We ran r²SCAN on diffusion of the W_Ti-V_Ti complex in tetragonal Ti2CN in No. 141 (an ordered alloy) and found that its net Bader charge of the W atom in the transition state is 1.85 e, its W magnetic moment at the saddle point is 0.0 Bohr magnetons, its relaxation volume at the saddle point is 5.7 Å3, its minimum W-N distance at the transition state is 1.89 Å and its minimum W-C distance at the transition state is 2.12 Å. We ran r²SCAN on the C_Si-Ti_Si complex in beta-Si3N4 (charge 0, Cs symmetry, local vibrational mode: the 2nd highest of 2, mostly of atoms other than the defect's C, in a phonon gap) (remark: may lie within the host's longitudinal optical band) and found that its modal KE fraction (N neighbour, 1.55 Å from defect C) is 0.23, its modal KE fraction (N neighbour, 1.56 Å from defect C) is 0.17, its modal KE fraction (N neighbour, 1.47 Å from defect C) is 0.07, its modal KE fraction (N neighbour, 1.52 Å from defect C) is 0.07, its kinetic energy distribution (KED) fraction for one silicon atom in the vicinity of the defect is 0.07 and its fraction of the mode's kinetic energy localized on the defect's C atom is 0.03. We ran r²SCAN on a Zn atom (neighbours O at 1.90, 1.98, 1.98 and 2.05 Å; nearest metal Zn at 2.93 Å; 2.38 Å from the defect) at interstitial H (charge 0; as H on metal; nearest metals Zn at 1.8 Å, Zn at 2.4 Å, Zn at 2.4 Å, Zn at 2.7 Å and Zn at 3.1 Å) in a-In–Ga–Zn–O with cation ratio In:Ga:Zn = 1:1:2 (remark: a learned potential made the glass; the isotropic part lacks core polarization; this form is never the stable one in HSE06) and found that its ⁶⁷Zn isotropic hyperfine parameter A_iso is -14.6 MHz, its principal value of A(⁶⁷Zn) with the smallest magnitude is -11.9 MHz, its principal value of A(⁶⁷Zn) with the second-largest magnitude is -14.5 MHz and its ⁶⁷Zn hyperfine principal value (largest in magnitude) is -17.4 MHz. When the reaction O-H* + HfCl4 → O-HfCl3* + HCl (first ligand exchange) on OH-covered a-InGaZnO4 with 6.9 OH nm⁻² (1.16 nm² cell) is calculated with ωB97M-V//r2SCAN+rVV10 (remark: not checked against measurements; a more strongly bound state lies off this path; one patch of a glass that a learned potential made), the ΔE_ads before reaction (negative if bound) is -2.90 eV. We ran HSE06-D3(BJ)//r2SCAN+rVV10 on the etch step (*O)2SiF2 + HCl(g) + H2O(g) → (*O)SiClF2 + *OH + H2O(g) (HCl breaking the Si-O back bond, with H2O as the proton's relay; once the site has reacted with 1 HF) on OH-terminated a-SiO2, 4.1 OH/nm² (at a site where one Si atom starts bonded to F at 1.57, F at 1.58, O at 1.59, O at 1.61 Å, 1.45 nm² cell) (remark: r2SCAN+rVV10 missed its lab check on barriers; one patch of a glass that a learned potential made; one site of one small amorphous model; the surface is metastable, as it has a lower form) and found that its activation energy from the adsorbed state is 0.97 eV, its transition-state energy vs. reactants at infinite separation is -0.22 eV, its reverse activation energy from the adsorbed products is 0.28 eV and its E_a,overall (largest rise from any state to a later one, incl. desorption) is 1.16 eV. We ran HSE06-D3//r2SCAN+rVV10 on GeCl4 adsorbed on silicon (100)-(2×1) with one OH and one H on every dimer, the OH groups lined up on the same side of the row (coverage 0.85 per nm², intact) (remark: not checked against measurements; the clean slab may have lower forms; at best metastable, as a reacted form is lower in r2SCAN+rVV10) and found that its E_ads (negative for stable adsorption) is -0.49 eV. We ran one-shot HSE06 on r2SCAN+rVV10 orbitals and geometries on an unsupported 3-cation-layer (001) slab cleaved from ferroelectric o-HfO2 (Pca21) (polar axis c, with 1 × (F⁻ added on the positive face and O replaced by F on the negative face) per 26 Å² cell) (remark: not checked against measurements; the k-mesh can miss a band edge) and found that its depth of the bulk conduction band minimum below the vacuum level of the positive polar face is 1.39 eV and its electron affinity of the P− face measured from the bulk E_C is 2.76 eV. When the reaction Co(tmeda)Cl2* → CoCl2* + tmeda* on Co(0001) (tmeda: tetramethylethylenediamine) is calculated with RPBE//rev-vdW-DF2 (remark: this method puts whole depositions too far uphill; a bond is so stretched that an adsorbate may be little more than its pieces), the ΔE_rxn (species adsorbed separately) is 0.65 eV. We ran optB88-vdW//rev-vdW-DF2 on *BHCl → *BH + *Cl over Rh(211) (remark: not checked against measurements) and found that its ΔE_rxn (species adsorbed separately) is -0.69 eV. When the (21-33)-twin boundary in A3-structured Hf is calculated with r²SCAN (remark: not checked against measurements), the single-crystal cleavage work parallel to the boundary planes is 4.22 J/m². When [Au(H2O)4]³⁺(aq) + C2O4²⁻(aq) ⇌ [Au(C2O4)(H2O)2]⁺(aq) + 2 H2O (ligand, in any protonation state: oxalate) is calculated with ωB97M-V/C-PCM//B3LYP-D4 with no outer waters (remark: the same calculation in ωB97M-V/SMD missed its lab check), the log K for binding at 25 °C is 62.5. When a surface Mo atom (bonded to O and 10 Mo, and to N of the adsorbate; 1.1 Å below the adsorbate-free surface's top heavy atom) beside reacted SiH3(NMe2) (split into C2H8NSi (on Mo and O) and H (on Mo)) on Mo(110) slab with a p(2×1) array of O adatoms in threefold-coordinated hollows (½ monolayer) (coverage 0.89 per nm²) is calculated with r2SCAN ΔSCF on r2SCAN+rVV10 geometries (remark: its lab check passed, but had no case like this; other products may be lower), the Fermi-referenced Mo 3d5/2 XPS binding energy calibrated to a single measured peak is 227.89 eV, the Mo 3d5/2 chemical shift referenced to the substrate's own Mo 3d5/2 line is 0.00 eV, the Mo 3d5/2 XPS shift due to initial-state effects, measured from the substrate's own peak is 0.19 eV and the final-state relaxation term in BE(Mo 3d5/2) − BE(substrate Mo 3d5/2) is -0.19 eV. When an O atom (bonded to 1 In, 1 Ga and 1 Zn at 1.83 to 2.16 Å) in a-In–Ga–Zn–O with cation ratio In:Ga:Zn = 1:3:2 (defect-free, quenched sample 2) is calculated with LAK on r2SCAN geometries (remark: such values missed their lab check; a learned potential made the glass), the ¹⁷O C_Q is 4.40 MHz. We ran ωB97M-V/SMD//B3LYP-D4 on the second intermediate in the aqueous cleavage of the Si-N bond of Si(NH2)2F-NH2 (a cluster model of silicon nitride) by F⁻ (3 further explicit waters, etchant at 1 mol/L, associative path; at this point: adduct) and found that its Si–N(leaving group) Wiberg bond index is 0.72, its charge of the central Si in Knizia's intrinsic atomic orbital scheme is 1.81 e, its partial charge on the leaving nitrogen from intrinsic atomic orbital analysis is -1.02 e and its bond order (Wiberg) of the new Si–O linkage is 0.71. When polar orthorhombic (Pca21) HfO2 with Sn on 3.12% of the cation sites (stress-free, one quasi-random Hf31SnO64 cell, single domain, axis 1 the long one and 3 along the polarization as counted from fluorite) is calculated with HSE06 (remark: not checked against measurements), the d33 is -2.1 pm/V, the d31 is -5.4 pm/V, the d32 is -1.3 pm/V, the d15 is -4.5 pm/V, the d24 is 4.9 pm/V and the effective piezoelectric coefficient d33,f of a clamped film along c is -3.70 pm/V. When the gas-phase ion-pair formation e⁻ + CH2=CMeCOOMe → CH3OCO⁻ + CH3CCH2⁺ + e⁻ (parent molecule: methyl methacrylate) is calculated with ωB97M-V//ωB97X-D3(BJ) (remark: not checked against measurements), the thermochemical threshold E_th(0 K) is 10.34 eV. When hexagonal wurtzite ZnO (stress-free, single domain) is calculated with r2SCAN+rVV10, the elastic constant C11 is 211 GPa, the elastic constant C12 is 134 GPa, the elastic constant C13 is 119 GPa, the elastic constant C33 is 223 GPa and the elastic constant C44 is 36 GPa. We ran scalar-relativistic r2SCAN on a free pair of neutral oxygen and silver atoms (lowest electronic state found, positive if the Ag end is positive) and found that its dipole moment at a separation of 0.5 Å is -1.55 D, its dipole moment at a separation of 0.6 Å is -1.65 D, its dipole moment at a separation of 0.7 Å is -2.19 D, its dipole moment at a separation of 0.8 Å is -2.51 D, its dipole moment at a separation of 0.9 Å is -2.40 D and its dipole moment at a separation of 1 Å is -1.84 D. We ran r2SCAN-D4//ωB97X-D3(BJ) on gaseous V(NH2)4⁻ (triplet, anion of: tetraamidovanadium) (remark: the singlet is spin-contaminated, so the true gap is probably about twice this) and found that its E_el(S = 0) − E_el(S = 1) is 0.55 eV. When rs-AlN with 8.33 cation% Zn and 8.33 cation% Si (stress-free, one quasi-random Al40Zn4Si4N48 cell) is calculated with r2SCAN+rVV10, the Q_Bader(Al), mean is 2.54 e, the Q_Bader(Si), mean is 3.15 e, the Q_Bader(Zn), mean is 1.22 e and the Q_Bader(N), mean is -2.48 e. We ran HSE06 on interstitial O in amorphous In-Zn-O with an In/Zn atomic ratio of 2/1 (at a site where it rests at charge 0 as a peroxide ion, with O bonded to In at 2.11 Å, In at 2.23 Å, and O bonded to Zn at 1.97 Å, In at 2.20 Å, Fermi level at the conduction band minimum, against ½O2) (remark: a learned potential made the glass; not checked against measurements, and a related check on crystals missed; a single hole may be bound too weakly; one site in one model) and found that its E_f (q = -1) is 0.74 eV. We ran PBE0-D3(BJ)/SMD//B3LYP-D4 on the aqueous cleavage of the Mo-O bond of MoO2(OH)-OMoO2OH (a cluster model of MoO3) by NH3 (3 further explicit waters, etchant at 1 mol/L, a path on which the metal first binds the new group) (remark: this method missed its lab check; the change with temperature is unreliable; the metal has fewer neighbors than in many solids, so may react far more easily than its film; the metal may hold too few waters; ωB97M-V's barriers on metals are below measured ones; forms with a further bridge, which can be much lower, were left out) and found that its log10 of the per-bond transition state theory rate in s⁻¹ at 80 °C in 1 M etchant is 1.6. We ran binary-encounter-Bethe (BEB) theory on Hartree-Fock orbitals with an ωB97M-V threshold on gaseous InCl3(AsH3) (name: (arsine)trichloroindium) (remark: not checked against measurements) and found that its total electron impact ionisation cross-section at 100 eV is 16.6 Å², its total electron impact ionisation cross-section at 200 eV is 13.0 Å², its total electron impact ionisation cross-section at 500 eV is 7.62 Å² and its total electron impact ionisation cross-section at 1000 eV is 4.63 Å². We ran transition-state theory on ωB97M(2)//PBE0-D3(BJ) on the gas-phase reaction MoOF3 + H2 → Mo(O)HF2 + HF (remark: not checked against measurements) and found that its log10 of the pseudo-first-order rate constant in s⁻¹ at 100 Pa of co-reactant and 200 °C is -7.0, its log10 of the pseudo-first-order rate constant in s⁻¹ at 100 Pa of co-reactant and 300 °C is -5.1 and its log10 of the pseudo-first-order rate constant in s⁻¹ at 100 Pa of co-reactant and 400 °C is -3.8. We ran ωB97M-V//PBE0-D3(BJ) on the gas-phase reaction ZrCp2(NMe2)2 → ZrCp2H(NMe2) + MeN=CH2 (remark: not checked against measurements) and found that its enthalpy of reaction at 298 K is 150.1 kJ/mol, its reaction Gibbs energy, Δ_rG, at T = 298 K and p = 1 bar is 95 kJ/mol, its reaction Gibbs energy, Δ_rG, at T = 500 K and p = 1 bar is 57 kJ/mol and its reaction Gibbs energy, Δ_rG, at T = 700 K and p = 1 bar is 20 kJ/mol. When a Zn atom (bonded to 4 O; 2.41 Å from the defect) at an O vacancy holding two H (charge +2; as one H on metal and a hydroxyl; the missing O was bonded to 2 In and 1 Ga; nearest metals Ga at 1.7 Å, In at 2.1 Å, Zn at 3.2 Å, In at 3.3 Å and Zn at 3.4 Å) in a-In–Ga–Zn–O with cation ratio In:Ga:Zn = 5:1:6 is calculated with LAK on r2SCAN geometries (remark: such values missed their lab check; a learned potential made the glass), the C_Q(⁶⁷Zn) is 24.2 MHz. When a regular silicon-silicon bond near the interface of SiO2 on Si0.75Ge0.25(001) biaxially strained to match silicon (1.6 Å into the Si0.75Ge0.25 from interface 1, total charge 0, reaction: Si-Si + HCl → Si-Cl + H-Si) is calculated with r²SCAN (remark: one path at one site in one model; more than one step, with one saddle converged; not checked against measurements), the ΔE_TS vs. neutral site + HCl(g) is 1.90 eV. We ran r²SCAN on a Zn atom (bonded to 4 O; 3.78 Å from the defect) at an O vacancy holding two H (charge +2; as one H on metal and a hydroxyl; the missing O was bonded to 3 In and 1 Ga; nearest metals Ga at 1.7 Å, In at 2.3 Å, In at 2.6 Å, In at 2.9 Å and In at 3.3 Å) in a-In–Ga–Zn–O with cation ratio In:Ga:Zn = 3:1:1 (remark: not checked against measurements; a learned potential made the glass; without the cell's charged background, about 0.2 eV higher per unit of positive charge; with the core hole its sign may differ) and found that its Zn 1s binding energy shift in the initial-state approximation, relative to the Zn mean in the pristine film is 0.10 eV and its initial-state ΔBE(Zn 1s) vs. the same atom without the defect is -0.02 eV. We ran rev-vdW-DF2 on an adlayer of atomic N on Si-terminated C49-TiSi2(021) (axes a < c < b) (1.36 nm² cell) and found that its φ (coverage 0.7 nm⁻²) is 4.86 eV, its q_Bader per adsorbate (average, 0.7 nm⁻²) is -2.10 e, its φ (coverage 2.2 nm⁻²) is 4.69 eV, its q_Bader per adsorbate (average, 2.2 nm⁻²) is -2.11 e, its φ (coverage 3.7 nm⁻²) is 4.58 eV and its q_Bader per adsorbate (average, 3.7 nm⁻²) is -2.11 e. When one Cd atom on a free-standing pristine WS2 monolayer with the trigonal prismatic 1H structure (where it lands) is calculated with r2SCAN+rVV10, the Bader partial charge of cadmium is 0.08 e, the Hirshfeld spin moment of Cd is 0.00 Bohr magnetons, the total magnetisation is 0 Bohr magnetons and the shortest Cd–S interatomic distance is 3.47 Å. We ran PBE0-D3(BJ) on the gas-phase reaction Co(dmamp)3 → Co(dmamp)2 + dmamp (dmamp: 1-dimethylamino-2-methyl-2-propoxo) (remark: not checked against measurements; a ground state's spin is unsure) and found that its DH_298 (bond dissociation enthalpy) is 153.1 kJ/mol and its entropy change of the reaction at 298 K and 1 bar is 191 J/(mol K). When a regular Si-O bond near the interface of HfO2/SiO2 on Si(001) (1.7 Å into the amorphous SiO2 from interface 1, the upper (001) face of Si against SiO2, total charge 0, reaction: among the atoms of Si-O + H2O, a step that breaks Hf-O and O-H and forms O-H and Si-O) is calculated with RPBE (remark: one path at one site in one model; not checked against measurements), the energy of the initial state with respect to the neutral site plus free H2O is -0.99 eV and the FS energy referenced to the separated reactants, neutral site and gas-phase H2O is 1.34 eV.